With HSE06 hybrid DFT, we obtain for neutral Ag on the Zr site in AgIrZrSc (F-43m, #216) (32-atom cell) an electronic DOS in a window of about ±0.4 eV centered on the Fermi energy of 0.535 states/eV per atom.
Calculations on neutral Ag on the Zn site in Zn2Ag3La (P6/mmm, #191) (36-atom cell) with DFT-LDA yield an electronic DOS in a window of about ±0.4 eV centered on the Fermi energy of 0.553 states/eV per atom.
With r2SCAN meta-GGA, we obtain for an As dopant on a Ge site in Co7Ti4Ge6 (Im-3m, #229) (1 in 12) an electronic DOS in a window of about ±0.4 eV centered on the Fermi energy of 0.785 states/eV per atom.
Calculations on the (010) surface of SnPtO4 (Cmmm) (6.6 Å film) with DFT (PBEsol) (remark: doubtful) yield a workfunction of 6.3 eV.